Calculated properties

Compound	Symmetry	Theory	Result
Hf2TiSn2C2	R-3m	r²SCAN	net magnetic moment 0.00 μB/atom
Ni<sub>9</sub>ZnGa<sub>2</sub>	P4/mmm, #123	r²SCAN	shear modulus 86 GPa; Young's modulus 225 GPa
Ca<sub>4</sub>GdO<sub>4</sub>N	I4/m, #87	r²SCAN	formation energy -2.88 eV/atom
La<sub>4</sub>SnBiON	Pmn2<sub>1</sub>, #31	r²SCAN	formation energy -1.71 eV/atom